Task: estimate the r2SCAN with HSE06 band edges result for a Si dopant on a B site (Si<sub>B</sub>) in barium zirconium borate (BaZr(BO<sub>3</sub>)<sub>2</sub>) (R-3).
Answer: emission bandwidth at room temperature for hole capture by a center of charge 0 0.88 eV

Task: estimate the r2SCAN with HSE06 band edges result for a Li-on-Ta antisite (Li<sub>Ta</sub>) in M-Ta<sub>3</sub>LiO<sub>8</sub> (site 8f at 0.24 0.09 0.75).
Answer: number of unpaired electrons (q = +3) 1, number of unpaired electrons (q = +2) 0.00, number of unpaired electrons (q = +1) 1, number of unpaired electrons (q = -1) 1, number of unpaired electrons (q = -2) 0.00 and number of unpaired electrons (q = -4) 0.00

Q: What does HSE06 give for the (001) surface of Bi3AsSe3 (P21/m) (ending in Se over BiAs, from the bulk band edges)?
A: The electron affinity is 4.2 eV.

Q: What does r²SCAN give for an isolated Fe impurity in Ti<sub>2</sub>GeSi<sub>3</sub> (C222<sub>1</sub>) (remark: it replaces Ti)?
A: The E<sub>sol</sub> at the solubility limit is 1.32 eV, the misfit volume ΔV is -5.4 Å³ per solute atom and the μ<sub>solute</sub> is 2.4 Bohr magnetons.

Q: What does r2SCAN+rVV10 with HSE06 band edges give for a Ba dopant on a K site (Ba<sub>K</sub>) in NaKTe (Pnma) (in the growth that favours it most) (remark: further charges may be stable)?
A: The defect formation energy with E<sub>F</sub> halfway between the VBM and CBM is -0.47 eV.

Task: estimate the HSE06 result for a random alloy of Y1.958Sb0.042O3 (Ia-3) (remark: The cell didn't keep the structure that is given, since the atoms of one kind of site moved 0.13 Å together, so its values are those of a distorted form).
Answer: calculated E<sub>gap</sub> with SO coupling 3.97 eV

Task: estimate the r2SCAN with HSE06 band edges result for a S vacancy defect (v<sub>S</sub>) in Zn<sub>4</sub>CdSe<sub>4</sub>S (Imm2) (in the growth that favours it most) (remark: further charges may be stable).
Answer: formation energy at the VBM for charge state +2 -0.62 eV, formation energy at the VBM for charge state +1 0.62 eV and formation energy at the VBM for charge state 0 1.17 eV

Task: estimate the r²SCAN result for the (001) surface of Ag2Al2SeS3 (C2) (ending in Ag over Se, from the bulk band edges).
Answer: electron affinity 3.7 eV

Q: What does r²SCAN give for an isolated Te impurity in B2 AlSc (Pm-3m) (remark: it replaces Al; with a chemical potential of -0.76 eV for the replaced atom)?
A: The solution enthalpy referenced to the pure solute element is -0.03 eV.

Task: estimate the r2SCAN+rVV10 result for a neutral Sr vacancy defect (v<sub>Sr</sub>) in SrP (P-62m) (site 3f at 0.3 0 0, Sr-rich).
Answer: E<sub>form</sub> 4.5 eV

Q: What does HSE06 give for the (1 1 0) face of KHoW (KHoW<sub>2</sub>O<sub>8</sub>) (C2/c) (O-terminated, with 2 O beneath, from the bulk band edges) (remark: 4f levels left out)?
A: The electron affinity is 2.9 eV.

Task: estimate the r2SCAN with HSE06 band edges result for a La dopant on a Sr site (La<sub>Sr</sub>) in tetragonal strontium tin oxide (I4/mcm) (in the growth that favours it most).
Answer: defect formation energy with E<sub>F</sub> halfway between the VBM and CBM -1.31 eV